Calculated properties

formula & symmetry & theory & result \\
\hline
AlNbO4 & I41md & PBEsol & elastic Debye temperature 717.5 K \\
TaW$_3$ & Immm & HSE06 & density of states within about 0.2 eV of the Fermi level 0.285 states/eV per atom; mean Fermi velocity 8.730 10⁵ m/s \\